Computed values

PET-OMAD-S+D3(BJ) (machine-learned potential) gives Se2S in P21 (remark: doubtful: it relaxed to a cell whose proportions differ from the given one's by over 8%) a cell volume per atom of 21.5 Å³ per atom.